First-principles data

crystal & case & theory & remark & result \\
\hline
CHCHO* dissociation into HCO* and CH* on Rh(111) & - & harmonic transition-state theory on r2SCAN+rVV10//rev-vdW-DF2 & the same calculation in rev-vdW-DF2 missed its lab check on barriers; the slab's lower magnetic state isn't used & log10 of the forward rate coefficient in s⁻¹ at 200 °C 7.5; log10 of the forward rate coefficient in s⁻¹ at 300 °C 8.4; log10 of the forward rate coefficient in s⁻¹ at 400 °C 9.1; log10 of the reverse rate constant in s⁻¹ at 300 °C, per site at unit coverages 4.1 \\
surface reaction MoBr2_ads → MoBr_ads + Br_ads on single-crystal Mo(111) & - & harmonic transition-state theory on r2SCAN+rVV10//rev-vdW-DF2 & the same calculation in rev-vdW-DF2 missed its lab check on barriers; the saddle is mainly another motion than the bond's breaking & log10 of the forward rate coefficient in s⁻¹ at 200 °C 10.7; log10 of the forward rate coefficient in s⁻¹ at 300 °C 11.1; log10 of the forward rate coefficient in s⁻¹ at 400 °C 11.3; log10 of the reverse rate constant in s⁻¹ at 300 °C, per site at unit coverages 9.0 \\
CH3CH2I* → CH2CH2I* + H* on EtCp-precovered Ru(0001) (1.9 EtCp/nm²) & 1.59 nm² cell & harmonic transition-state theory on optB88-vdW//rev-vdW-DF2 & the same calculation in rev-vdW-DF2 missed its lab check on clean surfaces' barriers; the saddle is mainly another motion than the bond's breaking; may be too fast, as any rise to the separated fragments isn't counted; a reactant or product has no intact minimum; further bonds break past the saddle & log10 of the forward rate coefficient in s⁻¹ at 200 °C 12.8; log10 of the forward rate coefficient in s⁻¹ at 300 °C 12.9; log10 of the forward rate coefficient in s⁻¹ at 400 °C 12.9 \\
IrCl(CO)3* + O* -> IrCl(CO)2* + CO2* on Ir (111) & - & harmonic transition-state theory on r2SCAN+rVV10//rev-vdW-DF2 & the same calculation in rev-vdW-DF2 missed its lab check on barriers; the saddle is only one stage's, and another may be higher; DFT didn't follow the whole path & log10 of the forward rate constant in s⁻¹ at 200 °C, per site at unit coverages -1.0; log10 of the forward rate constant in s⁻¹ at 300 °C, per site at unit coverages 1.4; log10 of the forward rate constant in s⁻¹ at 400 °C, per site at unit coverages 3.1; log10 of the reverse rate constant in s⁻¹ at 300 °C, per site at unit coverages 2.9 \\
the reaction SiFI* → SiF* + I* on Si-terminated tetragonal WSi2(112) & - & harmonic transition-state theory on r2SCAN+rVV10//rev-vdW-DF2 & the same calculation in rev-vdW-DF2 missed its lab check on barriers; the saddle is mainly another motion than the bond's breaking & log10 of the forward rate coefficient in s⁻¹ at 200 °C 11.4; log10 of the forward rate coefficient in s⁻¹ at 300 °C 11.6; log10 of the forward rate coefficient in s⁻¹ at 400 °C 11.7 \\